Simulation summary

[r²SCAN with semicore states] low-density a-InGaZnO₄ model with ρ = 4.75 g·cm⁻³, O atom (bonded to 1 In, 1 Ga and 2 Zn at 1.90 to 2.23 Å), defect-free, quenched sample 2 (remark: such values missed their lab check; a learned potential made the glass): oxygen-17 quadrupolar coupling C_Q = 1.98 MHz